Formula & Symmetry & Case & Functional & Remark & Formation energy [eV] \\
\hline
tetragonal TaSiC2 & No. 115 & C_Si^0, 32-atom cell, μi = μi(pure element) & rev-vdW-DF2 & doubtful: it includes the strain energy of another functional's geometry & 4.3 \\
hexagonal BaNi4Ga6 & No. 187 & V_Ga^0 (12-fold site), 33-atom cell, μi = μi(pure element) & HSE06 & doubtful: it includes the strain energy of another functional's geometry & 1.6 \\
GeSi15 & Pmm2 & neutral Si interstitial, 32-atom cell, Si-rich & HSE06 & doubtful: it includes the strain energy of another functional's geometry & 4.6 \\
trigonal copper germanium selenide & No. 157 & V_Cu^0 (site 2 of 2), 36-atom cell, μi = μi(pure element) & HSE06 & doubtful: it includes the strain energy of another functional's geometry & 0.5 \\
trigonal HfPt4Se9Te & No. 156 & V_Pt^0 (site 2 of 4), 45-atom cell, μi = μi(pure element) & HSE06+D3(BJ) & doubtful: it includes the strain energy of another functional's geometry & 4.2 \\
TiAl7 & Fm-3m & neutral Al vacancy (next to 10 Al and 2 Ti), 32-atom cell, Ti-rich & PBEsol & - & 0.8 \\
monoclinic TiTaO4 & No. 14 & V_Ti^0, 36-atom cell, μi = μi(pure element) & PBEsol & - & 2.8 \\
cubic Sr2HgGe & No. 225 & V_Sr^0, 32-atom cell, μi = μi(pure element) & PBEsol & doubtful & 1.9 \\
trigonal Pt3Pd3Ge2Si & No. 143 & Si_Ge^0 (3-fold site), 27-atom cell, μi = μi(pure element) & PBEsol & - & -0.6 \\
tetragonal Cu3BiS4 & No. 121 & H_i^0, 32-atom cell, μi = μi(pure element) & r²SCAN+SOC & doubtful: it includes the strain energy of another functional's geometry & 0.1 \\
Sc3CuZn3Si2 & P31m & neutral Sc-on-Zn antisite, 27-atom cell, from the pure elements & PBEsol & - & 0.9 \\
trigonal In2GaAlAs4 & No. 156 & In_Ga^0, 32-atom cell, μi = μi(pure element) & PBEsol & doubtful & 0.2 \\
monoclinic La3LuO6 & No. 6 & V_O^0 (site 2 of 6), 30-atom cell, μi = μi(pure element) & r2SCAN & - & 7.0 \\
trigonal Ba3Hf2MoO9 & No. 164 & V_Ba^0 (site 2 of 2), 30-atom cell, μi = μi(pure element) & r²SCAN+D3(BJ)-ATM & - & 5.1 \\
ScCuIn & P63/mmc & neutral Cu vacancy, 36-atom cell, from the pure elements & r²SCAN+SOC & doubtful: it includes the strain energy of another functional's geometry & 1.0 \\
Au3Al2 & R-3m & neutral Au interstitial, 35-atom cell, Au-rich & HSE06 & doubtful: it includes the strain energy of another functional's geometry & 1.4 \\